amorphous Al$_2$O$_3$ surface bearing 7.2 OH groups per nm², reaction [C4H10O3Si]H* + MoO2Cl2 → [C4H10O3Si]MoO2Cl* + HCl at a full inhibitor layer of butyltrihydroxysilane (bound by Si(nBu)(OH)3 + OH* → SiC4H11O3* + H2O; 3.6 per nm²), less one molecule per cell,, surface cell area 1.11 nm², p = 10 Pa | transition-state theory on ωB97M-V//r2SCAN+rVV10 (remark: not checked against measurements; an unconfirmed saddle; one patch of a glass that a learned potential made; the reference layer relaxed to a lower form; the separated products may be too high; the slab has a lower form; with estimated vibrations) | log10 of the net rate per site in s⁻¹, ignoring competing reactions (250 °C): -1.6 | log10 of the net rate per site in s⁻¹, ignoring competing reactions (400 °C): -1.3 | log10 of the net rate per site in s⁻¹, ignoring competing reactions (550 °C): -1.1
amorphous TiO$_2$ surface bearing 4.1 OH groups per nm², reaction O-H* + Ru(tmm)(CO)3 → O-Ru(CO)3(tmm·H)* (Ru(tmm)(CO)3 = tricarbonyl(trimethylenemethane)ruthenium) at a full inhibitor layer of acetylacetone (enol) (bound by Hacac + OH* → C5H7O2* + H2O; 2.0 per nm²), surface cell area 1.46 nm², p = 10 Pa | transition-state theory on r2SCAN+rVV10 (remark: not checked against measurements; from a constrained structure, not a true saddle; one patch of a glass that a learned potential made; the product can fall back, so it assumes a further step that takes 1 s; with estimated vibrations) | log10 of the net rate per site in s⁻¹, ignoring competing reactions (150 °C): -12.1 | log10 of the net rate per site in s⁻¹, ignoring competing reactions (250 °C): -12.4 | log10 of the net rate per site in s⁻¹, ignoring competing reactions (350 °C): -12.7
amorphous SiO$_2$ surface bearing 4.1 OH groups per nm², reaction O-H* + Hf(NMe2)4 → O-Hf(NMe2)3* + HNMe2 (Hf(NMe2)4 = tetrakis(dimethylamido)hafnium) at a full inhibitor layer of 2,2,6,6-tetramethyl-3,5-heptanedione (enol) (bound by Hthd + OH* → C11H19O2* + H2O; 1.4 per nm²), less one molecule per cell,, surface cell area 1.45 nm², p = 10 Pa | transition-state theory on ωB97M-V//r2SCAN+rVV10 (remark: not checked against measurements; from a constrained structure, not a true saddle; one patch of a glass that a learned potential made; other bonds change too; the slab has a lower form; with estimated vibrations) | log10 of the net rate per site in s⁻¹, ignoring competing reactions (150 °C): 4.1 | log10 of the net rate per site in s⁻¹, ignoring competing reactions (250 °C): 3.8 | log10 of the net rate per site in s⁻¹, ignoring competing reactions (350 °C): 2.6
amorphous HfO2 with 6.7 OH per nm², reaction MoCl5 → MoCl4* + Cl* at a full inhibitor layer of ethanol (bound by EtOH + OH* → C2H5O* + H2O; 5.9 per nm²), 1.19 nm² cell, gas at 10 Pa | transition-state theory on optB88-vdW//r2SCAN+rVV10 (remark: not checked against measurements; a product has no bond to the surface, and might desorb; a surface atom is drawn up, over an unknown barrier; from a constrained structure, not a true saddle; one patch of a glass that a learned potential made; the product can fall back, so it assumes a further step that takes 1 s; with estimated vibrations) | log10 of the net rate per site in s⁻¹, ignoring competing reactions (250 °C): -9.2 | log10 of the net rate per site in s⁻¹, ignoring competing reactions (400 °C): -7.6 | log10 of the net rate per site in s⁻¹, ignoring competing reactions (550 °C): -7.1
clean W(110), reaction [C4H10O3P]H* + MoOCl4 → [C4H10O3P]MoOCl3* + HCl at a full inhibitor layer of butylphosphonic acid (bound by BuPO3H2 → PC4H10O3* + ½ H2; 5.4 per nm²), surface cell area 1.48 nm², p = 10 Pa | transition-state theory on r2SCAN+rVV10 (remark: not checked against measurements; each molecule is taken to wait as the bound ion; from a constrained structure, not a true saddle; its electronic state is in doubt; the adsorbed precursor is ionized, so this holds only at about one per cell; the final products' energy is unknown; with estimated vibrations) | log10 of the net rate per site in s⁻¹, ignoring competing reactions (250 °C): -19.9 | log10 of the net rate per site in s⁻¹, ignoring competing reactions (400 °C): -12.8 | log10 of the net rate per site in s⁻¹, ignoring competing reactions (550 °C): -8.3
bare Ru(0001), reaction Hf(NEtMe)4 → C12H31HfN4* + H* (by C-H scission; Hf(NEtMe)4 = tetrakis(ethylmethylamido)hafnium) at a full inhibitor layer of (dimethylamino)trimethylsilane (bound by SiMe3(NMe2) → SiC5H14N* + ½ H2; 1.9 per nm²), 1.57 nm² cell, gas at 10 Pa | transition-state theory on r2SCAN+rVV10 (remark: not checked against measurements; an unconfirmed saddle; assumes that the H is carried off; the inhibitors move aside, over an unknown barrier; with estimated vibrations) | log10 of the net rate per site in s⁻¹, ignoring competing reactions (150 °C): -5.0 | log10 of the net rate per site in s⁻¹, ignoring competing reactions (250 °C): -5.4 | log10 of the net rate per site in s⁻¹, ignoring competing reactions (350 °C): -5.6
a-Si$_2$N$_2$O with NH$_2$, OH and NH surface densities of 1.7, 3.4 and 3.4 nm⁻², reaction Ru(tmm)(CO)3 → Ru(tmm)(CO)2* + CO (Ru(tmm)(CO)3 = tricarbonyl(trimethylenemethane)ruthenium) at a full inhibitor layer of (dimethylamino)trimethylsilane (bound by SiMe3(NMe2) + H* → SiC3H9* + C2H7N; 2.5 per nm²), less one molecule per cell,, surface cell area 1.18 nm², p = 10 Pa | transition-state theory on HSE06-D3(BJ)//r2SCAN+rVV10 (remark: not checked against measurements; its edge-sharing tetrahedra may be unusually reactive; one patch of a glass that a learned potential made; the slab has a lower form; with estimated vibrations) | log10 of the net rate per site in s⁻¹, ignoring competing reactions (150 °C): -15.5 | log10 of the net rate per site in s⁻¹, ignoring competing reactions (250 °C): -12.6 | log10 of the net rate per site in s⁻¹, ignoring competing reactions (350 °C): -10.5
a-Si$_3$N$_4$ with 4.3 NH$_2$/nm² and 4.3 NH/nm², reaction Mo(C6H6)2 → Mo(C6H6)* + C6H6 at a full inhibitor layer of acetic acid (bound by AcOH + NH2* → C2H3O2* + NH3; 4.3 per nm²), surface cell area 1.16 nm², p = 10 Pa | transition-state theory on HSE06-D3(BJ)//r2SCAN+rVV10 (remark: not checked against measurements; a structure isn't fully relaxed; from a constrained structure, not a true saddle; its edge-sharing tetrahedra may be unusually reactive; one patch of a glass that a learned potential made; the slab has a lower form; the true top may be higher; with estimated vibrations) | log10 of the net rate per site in s⁻¹, ignoring competing reactions (150 °C): -13.1 | log10 of the net rate per site in s⁻¹, ignoring competing reactions (250 °C): -10.0 | log10 of the net rate per site in s⁻¹, ignoring competing reactions (350 °C): -7.9
clean Cu(111), reaction Mo(MeCp)(CO)2(NO) → C8H6MoNO3* + H* (by C-H scission; Mo(MeCp)(CO)2(NO) = dicarbonyl(methylcyclopentadienyl)(nitrosyl)molybdenum), surface cell area 0.88 nm², p = 10 Pa | transition-state theory on r2SCAN+rVV10 (remark: this method missed its lab check on sticking probabilities; a lower path may exist; assumes that the H is carried off; with estimated vibrations) | log10 of the net rate per site in s⁻¹, ignoring competing reactions (150 °C): -5.0 | log10 of the net rate per site in s⁻¹, ignoring competing reactions (250 °C): -4.0 | log10 of the net rate per site in s⁻¹, ignoring competing reactions (350 °C): -3.6 | log10 of the net rate per site in s⁻¹, ignoring competing reactions (450 °C): -3.3
bare C54-TiSi2(001), reaction BuPO3H2 → C4H10O3P* + H* (by C-H scission; BuPO3H2 = butylphosphonic acid), 1.57 nm² cell, gas at 10 Pa | transition-state theory on r2SCAN+rVV10 (remark: this method missed its lab check on sticking probabilities; assumes that the H is carried off; other bonds change too; the slab has a lower form; with estimated vibrations) | log10 of the net rate per site in s⁻¹, ignoring competing reactions (150 °C): -0.3 | log10 of the net rate per site in s⁻¹, ignoring competing reactions (250 °C): 2.4 | log10 of the net rate per site in s⁻¹, ignoring competing reactions (350 °C): 3.9 | log10 of the net rate per site in s⁻¹, ignoring competing reactions (450 °C): 4.2
clean Co(0001), reaction MoCl5 → MoCl4* + Cl* at a full inhibitor layer of (dimethylamino)trimethylsilane (bound by SiMe3(NMe2) → SiC5H14N* + ½ H2; 2.0 per nm²), less one molecule per cell,, surface cell area 1.47 nm², p = 10 Pa | transition-state theory on r2SCAN+rVV10 (remark: not checked against measurements; the product can fall back, so it assumes a further step that takes 1 s; with estimated vibrations) | log10 of the net rate per site in s⁻¹, ignoring competing reactions (250 °C): -0.2 | log10 of the net rate per site in s⁻¹, ignoring competing reactions (400 °C): -0.2 | log10 of the net rate per site in s⁻¹, ignoring competing reactions (550 °C): -0.1
clean Mo(110), reaction Hf(NMe2)4 → Hf(NMe2)3* + NMe2* (Hf(NMe2)4 = tetrakis(dimethylamido)hafnium) at a full inhibitor layer of acetic acid (bound by AcOH → C2H3O* + O* + ½ H2; 3.9 per nm²), surface cell area 1.54 nm², p = 10 Pa | transition-state theory on r2SCAN+rVV10 (remark: not checked against measurements; an unconfirmed saddle; the product can fall back, so it assumes a further step that takes 1 s; with estimated vibrations) | log10 of the net rate per site in s⁻¹, ignoring competing reactions (150 °C): -2.1 | log10 of the net rate per site in s⁻¹, ignoring competing reactions (250 °C): -3.1 | log10 of the net rate per site in s⁻¹, ignoring competing reactions (350 °C): -5.3
Cu2O(100) with 5.6 bridging OH per nm² (a model of copper's native oxide), reaction C4H12NOSi* + H* → C4H13NOSi at a full inhibitor layer of bis(dimethylamino)dimethylsilane (bound by SiMe2(NMe2)2 + H* → SiC4H12N* + C2H7N; 1.4 per nm²), 1.43 nm² cell | transition-state theory on rev-vdW-DF2//r2SCAN+rVV10 (remark: r2SCAN+rVV10 missed its lab check on layers' densities and losses; a higher saddle may lie on the way; its electronic state is in doubt; the saddle may be that of another motion) | log10 of the net rate per site in s⁻¹, ignoring competing reactions (150 °C): -17.7 | log10 of the net rate per site in s⁻¹, ignoring competing reactions (250 °C): -10.6 | log10 of the net rate per site in s⁻¹, ignoring competing reactions (350 °C): -5.8 | log10 of the net rate per site in s⁻¹, ignoring competing reactions (450 °C): -2.4
amorphous Ta$_2$O$_5$ surface bearing 4.7 OH groups per nm², reaction C4H9S* → C4H8 + S* + H* at a full inhibitor layer of butanethiol (bound by BuSH + OH* → C4H9S* + H2O; 3.1 per nm²), simulation cell cross-section 1.27 nm² | transition-state theory on HSE06-D3(BJ)//r2SCAN+rVV10 (remark: r2SCAN+rVV10 missed its lab check on layers' densities and losses; one patch of a glass that a learned potential made; the slab has a lower form) | log10 of the net rate per site in s⁻¹, ignoring competing reactions (150 °C): -10.1 | log10 of the net rate per site in s⁻¹, ignoring competing reactions (250 °C): -5.6 | log10 of the net rate per site in s⁻¹, ignoring competing reactions (350 °C): -2.6 | log10 of the net rate per site in s⁻¹, ignoring competing reactions (450 °C): -0.4
Si(100)-(2×1) with H-Si-Si-H surface dimers (one H per dimer atom), reaction Ru(dmbd)(CO)3 → Ru(dmbd)(CO)2* + CO (Ru(dmbd)(CO)3 = tricarbonyl(2,3-dimethylbutadiene)ruthenium), surface cell area 1.18 nm², p = 10 Pa | transition-state theory on r2SCAN+rVV10 (remark: this method missed its lab check on sticking probabilities; with estimated vibrations) | log10 of the net rate per site in s⁻¹, ignoring competing reactions (150 °C): -14.4 | log10 of the net rate per site in s⁻¹, ignoring competing reactions (250 °C): -11.7 | log10 of the net rate per site in s⁻¹, ignoring competing reactions (350 °C): -9.8 | log10 of the net rate per site in s⁻¹, ignoring competing reactions (450 °C): -8.4
amorphous MoO$_3$ with an OH density of 4.1 nm⁻², as a model of native Mo oxide, reaction AcOH → OAc* + H* (by O-H scission; AcOH = acetic acid), surface cell area 1.46 nm², p = 10 Pa | transition-state theory on HSE06-D3(BJ)//r2SCAN+rVV10 (remark: r2SCAN+rVV10 missed its lab check on sticking probabilities; a lower path may exist; one patch of a glass that a learned potential made; the product can fall back, so it assumes a further step that takes 1 s; with estimated vibrations) | log10 of the net rate per site in s⁻¹, ignoring competing reactions (150 °C): -9.4 | log10 of the net rate per site in s⁻¹, ignoring competing reactions (250 °C): -10.4 | log10 of the net rate per site in s⁻¹, ignoring competing reactions (350 °C): -11.0 | log10 of the net rate per site in s⁻¹, ignoring competing reactions (450 °C): -11.4